We ran r2SCAN+rVV10 on a gain peak (mostly the Ge-H stretch of GeH bonded to two Ge) in the infrared difference spectrum (after less before, reacting groups only, field normal to the surface, 20 cm-1 line width) of the step GeH3* → GeH* + H2(g) (at two bonded surface atoms (Ge-GeH3 and Ge-H)) on otherwise H-covered Si(110) (1.3 nm² cell) (remark: not checked against measurements; this method's intensities are noisy on Si and Ge, and weak ones by twofold or more; the product may have lower forms) and found that its IR intensity gained per cell (single-line equivalent at equal height) is 1.0 km/mol.